DFT results

With SevenNet-0 (machine-learned potential), we obtain for Mg4Se3Te (P3m1, trigonal) a lowest q = 0 optical phonon frequency ν_opt (minus sign if imaginary) of 36.73 cm^-1.

Calculations on Ca3O2Se (P-3m1) with PBEsol yield a lowest q = 0 optical phonon frequency ν_opt (minus sign if imaginary) of 117.4 cm^-1.

With PBEsol, we obtain for ZrTaC2 (P4/mmm, tetragonal) (+6.75% shear deformation between [001] and [110]) a lowest q = 0 optical phonon frequency ν_opt (minus sign if imaginary) of 180.8 cm^-1.

Calculations on RuNiCu4Al6 (P2/m, monoclinic) with SevenNet-0 (machine-learned potential) yield a lowest q = 0 optical phonon frequency ν_opt (minus sign if imaginary) of -64.33 cm^-1.

Calculations on a nanosheet of tin selenide with revPBE yield a lowest q = 0 optical phonon frequency ν_opt (minus sign if imaginary) of 50.19 cm^-1.

Calculations on a nanosheet of iron selenide (+1.6% in-plane biaxial strain) with PBE (remark: doubtful) yield a lowest q = 0 optical phonon frequency ν_opt (minus sign if imaginary) of 148.2 cm^-1.

With rigid-ion Morse (force field), we obtain for MgZnO2 (Pmc21) a lowest q = 0 optical phonon frequency ν_opt (minus sign if imaginary) of 96.32 cm^-1.

Calculations on InAl2Sb3 (I-4m2, tetragonal) (constrained to the GaAl2Sb3 lattice) with r²SCAN yield a lowest q = 0 optical phonon frequency ν_opt (minus sign if imaginary) of 44.03 cm^-1.